According to rev-vdW-DF2, the cyclo[C(CH2CH3)(SiI3)CHCHCHCH] ring adsorbed on Si-terminated IrSi(011) (b < a < c setting) has a nearest surface Si distance from adsorbate C of 1.93 Å, a nearest surface Ir distance from adsorbate C of 2.29 Å, a maximum C-C bond length within the adsorbate of 1.57 Å, a d_C–Si of the adsorbed species of 1.95 Å and a longest silicon-iodine bond length in the adsorbate of 2.48 Å.
According to rev-vdW-DF2, SiICH2CHCH2 adsorbed on Ni/Si-terminated NiSi(111) (remark: the surface itself rearranges) has a nearest surface Si distance from adsorbate C of 1.92 Å, a minimum Si(ads)-Si(surf) bond distance of 2.38 Å, a nearest surface Ni distance from adsorbate Si of 2.39 Å, a maximum C-C bond length within the adsorbate of 1.54 Å, a d_C–Si of the adsorbed species of 1.92 Å and a d_Si–I of the adsorbed species of 2.57 Å.